Simulation summary

Within r²SCAN ΔSCF on r²SCAN+rVV10 geometries, a surface O atom (bonded to H and 3 Al; donating an H bond to S; 0.1 Å above the adsorbate-free surface's top heavy atom) beside reacted H2S (split into SH (on Al) and H (on O)) on clean α-Al<sub>2</sub>O<sub>3</sub>(1-102) surface (coverage 0.82 per nm²) (remark: its lab check passed, but had no case like this; other products may be lower) is found to have a core-level O 1s binding energy (from the vacuum level of the adsorbate-free surface, calibrated to one measured line) of 537.47 eV, a core-level O 1s binding-energy shift (relative to the substrate's own line) of 1.46 eV, an initial-state part of the O 1s shift (relative to the substrate's own line) of 1.19 eV and a final-state (screening) part of the O 1s shift (relative to the substrate's own line) of 0.27 eV.

Within r²SCAN+rVV10, an N atom (in C2H9N2Si; bonded to 2 C and Si; accepting an H bond from O) of the adsorbed product of the step O-SiH(NMe2)2* + NH3 → O-SiH(NH2)(NMe2)* + HNMe2 (earlier: SiH(NMe2)3 binds at O-H and loses NMe2 as HNMe2) on SiO<sub>2</sub>(101) (α-cristobalite, single SiOH: 4.9 nm⁻²) (coverage 0.61 per nm²) (remark: the product may have lower forms) is found to have a shortest bond length N-C of 1.46 Å, a longest bond length N-C of 1.47 Å, a bond length N-Si of 1.73 Å, a hydrogen-bond length from H to its acceptor (accepted from O) of 1.99 Å and a height above the adsorbate-free surface's top heavy atom of 1.6 Å.

Within transition-state theory on r²SCAN+rVV10, a single W adatom on a coherently strained Ir bilayer on a substrate of Ru(0001) (remark: not checked against measurements; the program warned about an electronic state; the added element's arrangement is assumed) is found to have a rate per path of hopping in the easiest direction (25 °C) of 6.4 s⁻¹, a rate per path of hopping in the easiest direction (100 °C) of 1400 s⁻¹, a rate per path of hopping in the easiest direction (250 °C) of 680000 s⁻¹ and a rate per path of hopping in the easiest direction (400 °C) of 2.1e+07 s⁻¹.

One He atom in a-SnO<sub>2</sub> (at one cell's bottleneck, in a ring of 4 Sn and 4 O atoms, centred 1.56 Å from the nearest atom of the undisturbed glass, closest contacts He to O 1.96 Å and He to O 2.04 Å) was studied in PBE0-D3(BJ) on r²SCAN+rVV10 geometries (remark: not checked against measurements; a learned potential made the glass), where its barrier to permeation (highest point of the easiest path through the glass, relative to the free gas) equals 1.77 eV and its barrier to diffusion (highest point of the easiest path through the glass, relative to the lowest site) equals 1.49 eV.

Within r²SCAN+rVV10 on rescaled r²SCAN geometries, F trapped at a vacancy of Ta in Ta2C [P-3m1] (F next to 3 Ta, including the vacancy's formation, F taken from F2 gas, removed Ta referred to the pure element) (remark: not checked against measurements) is found to have a solution energy (without zero-point energy) of 1.63 eV and a solution energy (with zero-point energy from r2SCAN) of 1.66 eV.

C on O's site next to Sn on Hf's site in monoclinic HfO2 [P21/c] (charge -1, spin 1/2, on the O site with 4 Hf at a mean 2.20 Å, about C1 symmetry, nucleus: C with 1 Sn at 2.06 Å and 3 Hf at 2.24 to 2.31 Å, part of the defect and with the most spin) was studied in HSE (remark: this charge is never the stable one), where its isotropic ¹³C hyperfine coupling a equals 35.9 MHz, its axial ¹³C hyperfine coupling b (A∥ = a + 2b) equals 61.7 MHz, its net spin on the atom (in its Voronoi cell) equals 0.730 electrons, its net s spin on the atom (in its PAW sphere) equals 0.017 electrons and its net p spin on the atom (in its PAW sphere) equals 0.354 electrons.

Within HSE, a defect pair of an O vacancy and a Si dopant on a Hf site (V<sub>O</sub>–Si<sub>Hf</sub>) in ordered Hf<sub>0.5</sub>Zr<sub>0.5</sub>O<sub>2</sub> [Pc] (on the O site with 2 Hf + 1 Zr neighbours at a mean 2.11 Å, net spin 0 μB at charge 0 and 1 μB at charge -1, in a metastable form at charge -1) (remark: it has rearranged away from the named sites; from an extrapolated curve; such barriers missed their lab check, and real ones can be far lower) is found to have a classical capture barrier from the configuration-coordinate curves (electron capture at charge 0) of 0.02 eV and a Marcus capture barrier (electron capture at charge 0) of 0.03 eV.

Within r²SCAN, Sb at an Ru site in a-Ru<sub>70</sub>Ta<sub>30</sub> (mean over sites) (remark: not checked against measurements; a learned potential made the glass) is found to have a substitution energy (against bulk Sb and bulk Ru) of 0.55 eV.

The reaction Ti* + 4 F* + HCOOH(g) → Ti vacancy + TiF3(HCOO)(g) + HF(g) at a top Ti atom (originally bonded to 4 O and 2 F) on fluorinated anatase TiO<sub>2</sub>(101) (10.3 F nm⁻²) (1.16 nm² cell) was studied in RPBE//r²SCAN+rVV10 (remark: r2SCAN+rVV10 missed its lab check on which materials etch), where its overall reaction energy per atom removed equals 1.80 eV.

Within r²SCAN, a Sc dopant on a Si site (Sc<sub>Si</sub>) in tantalum disilicide [P6<sub>2</sub>22] is found to have a Bader charge of Sc of 1.38 e, a magnetic moment of Sc of 0 μB, a relaxation volume of 10.2 Å³, a shortest Sc-Si distance of 2.64 Å and a shortest Sc-Ta distance of 2.74 Å.

Within r²SCAN on r²SCAN+rVV10 geometries, a surface O atom (bonded to 2 Zn, and to Cl of the adsorbate; 1.6 Å below the adsorbate-free surface's top heavy atom) beside reacted ClF3 (split into ClF2 (on O and Zn) and F (on Zn)) on fluorinated wurtzite ZnO(10-10) slab, 11.9 F per nm² (coverage 0.75 per nm²) (remark: the surface is metastable, as it has a lower form; other products may be lower) is found to have a Bader charge of O (ground state) of -0.87 e.

Within r²SCAN+rVV10//rev-vdW-DF2, the reaction Ir(EtCp)(chd)* → Ir(EtCp)* + chd* on Ir(111) precovered with 5.6 CO per nm² (1.61 nm² cell, chd: 1,3-cyclohexadiene) (remark: the same calculation in rev-vdW-DF2 missed its lab check on clean surfaces' barriers; the barrier may be too high, as the path starts above the reactants' lowest state; any barrier to entering the layer is left out; DFT didn't follow the whole path) is found to have an energy of the transition state relative to the gas-phase reactant of -0.15 eV.

Within PBEsol ΔSCF on r²SCAN+rVV10 geometries, a surface As atom (bonded to 3 In, and to Zn of the adsorbate; 0.3 Å below the adsorbate-free surface's top heavy atom) beside the adsorbed product of the step ZnEt2 → ZnEt* + Et* on clean InAs(110) (coverage 0.64 per nm²) (remark: its lab check passed, but had no case like this; the product may have lower forms) is found to have a core-level As 3d5/2 binding-energy shift (relative to the substrate's own line) of 0.12 eV.

An O atom (bonded to 2 In and 1 Ga; 2.98 Å from the defect) at interstitial H (charge +1; as a hydroxyl; nearest metals In at 2.6 Å, In at 2.6 Å, In at 2.8 Å, Ga at 2.8 Å and Ga at 3.0 Å) in amorphous In-Ga mixed oxide with a molar In-to-Ga ratio of 2:1 was studied in r²SCAN (remark: such values missed their lab check; a learned potential made the glass), where its quadrupole coupling C_Q of ¹⁷O equals 4.41 MHz and its field-gradient asymmetry η equals 0.45.

Within transition-state theory on RPBE, Co/Rh(111) (single Co adatom, 0.25 ML Cl) (remark: not checked against measurements; the added element's arrangement is assumed; the prefactor is assumed, and may be tenfold off) is found to have a rate per path of hopping in the easiest direction (25 °C) of 110000 s⁻¹, a rate per path of hopping in the easiest direction (100 °C) of 4.9e+06 s⁻¹, a rate per path of hopping in the easiest direction (250 °C) of 4.1e+08 s⁻¹ and a rate per path of hopping in the easiest direction (400 °C) of 5.1e+09 s⁻¹.

defect complex V_O + 2 F near the heterointerface of an amorphous HfO<sub>2</sub> film on amorphous SiO<sub>2</sub> (0.8 Å into the amorphous SiO2 from interface 1) was studied in r²SCAN (remark: one site in one model; a nearby site is lower; a lower state of another sort isn't counted; not checked against measurements), where its binding energy (positive if bound) relative to 2 separate atoms of interstitial F 4.8 Å into the amorphous SiO2 (Fermi level at the VBM of amorphous HfO2) equals 6.20 eV.